compound & space group & theory & result \\
\hline
BaMnF5 & No. 15 & r2SCAN+U & Ba 5p electron count per atom (filled states) 6.0; barycentre of the filled part of the Ba 5p band referenced to the valence band edge Ev -10.19 eV; Mn 3d electron count per atom (filled states) 4.8; barycentre of the filled part of the Mn 3d band referenced to the valence band edge Ev -3.21 eV; F 2p electron count per atom (filled states) 5.7; barycentre of the filled part of the F 2p band referenced to the valence band edge Ev -3.16 eV \\
Cs2InTiCl6 & Immm & r2SCAN+U+rVV10 & Cs 5p electron count per atom (filled states) 6.0; barycentre of the filled part of the Cs 5p band referenced to the valence band edge Ev -7.99 eV; In 5s electron count per atom (filled states) 1.9; barycentre of the filled part of the In 5s band referenced to the valence band edge Ev -2.11 eV; In 5p electron count per atom (filled states) 0.9; Ti 3d electron count per atom (filled states) 2.4 \\
CeGdAs & No. 139 & DFT-r2SCAN & Gd 4f electron count per atom (filled states) 7.0; EF-referenced center of mass of the occupied Gd 4f partial DOS -5.76 eV; As 4s electron count per atom (filled states) 1.5; EF-referenced center of mass of the occupied As 4s partial DOS -11.09 eV; As 4p electron count per atom (filled states) 3.7; EF-referenced center of mass of the occupied As 4p partial DOS -3.14 eV \\
Ba3AgTa2O9 & No. 12 & DFT-r2SCAN & Ag 4d electron count per atom (filled states) 9.4; barycentre of the filled part of the Ag 4d band referenced to the valence band edge Ev -3.22 eV; Ba 5p electron count per atom (filled states) 5.9; barycentre of the filled part of the Ba 5p band referenced to the valence band edge Ev -11.33 eV; Ta 5d electron count per atom (filled states) 2.4; barycentre of the filled part of the Ta 5d band referenced to the valence band edge Ev -4.10 eV \\
Hg2PuO5 & No. 15 & DFT-r2SCAN & Hg 5d electron count per atom (filled states) 9.8; barycentre of the filled part of the Hg 5d band referenced to the valence band edge Ev -5.66 eV; Pu 6d electron count per atom (filled states) 1.6; barycentre of the filled part of the Pu 6d band referenced to the valence band edge Ev -4.03 eV; Pu 5f electron count per atom (filled states) 4.9; barycentre of the filled part of the Pu 5f band referenced to the valence band edge Ev -1.76 eV \\
CaCu4Al & No. 65 & DFT-r2SCAN & Cu 3d electron count per atom (filled states) 9.8; EF-referenced center of mass of the occupied Cu 3d partial DOS -3.22 eV; Al 3p electron count per atom (filled states) 3.0; EF-referenced center of mass of the occupied Al 3p partial DOS -3.08 eV \\
AgBi2SbS5 & Cmc21 & r2SCAN+rVV10 & Ag 4d electron count per atom (filled states) 9.8; barycentre of the filled part of the Ag 4d band referenced to the valence band edge Ev -3.39 eV; Bi 6s electron count per atom (filled states) 1.9; barycentre of the filled part of the Bi 6s band referenced to the valence band edge Ev -10.67 eV; Bi 6p electron count per atom (filled states) 2.2; Sb 5s electron count per atom (filled states) 1.9 \\
CrFeRh & I4mm & DFT-r2SCAN & Cr 3d electron count per atom (filled states) 5.0; EF-referenced center of mass of the occupied Cr 3d partial DOS -2.31 eV; Fe 3d electron count per atom (filled states) 6.5; EF-referenced center of mass of the occupied Fe 3d partial DOS -3.76 eV; Rh 4d electron count per atom (filled states) 8.4; EF-referenced center of mass of the occupied Rh 4d partial DOS -2.97 eV \\
Na4ScIn3Si8O24 & No. 5 & DFT-r2SCAN & Si 3p electron count per atom (filled states) 0.9; barycentre of the filled part of the Si 3p band referenced to the valence band edge Ev -4.22 eV; O 2p electron count per atom (filled states) 5.1; barycentre of the filled part of the O 2p band referenced to the valence band edge Ev -2.39 eV \\
RbLaSiTe4 & No. 11 & r2SCAN+rVV10 & Te 5s electron count per atom (filled states) 1.8; barycentre of the filled part of the Te 5s band referenced to the valence band edge Ev -10.55 eV; Te 5p electron count per atom (filled states) 4.5; barycentre of the filled part of the Te 5p band referenced to the valence band edge Ev -2.00 eV \\
ordered Fe3Ge0.5Si0.5 & No. 123 & DFT-r2SCAN & Si 3p electron count per atom (filled states) 3.3; EF-referenced center of mass of the occupied Si 3p partial DOS -4.71 eV \\
CaY5 & No. 189 & DFT-r2SCAN & Y 4d electron count per atom (filled states) 2.1; EF-referenced center of mass of the occupied Y 4d partial DOS -0.98 eV \\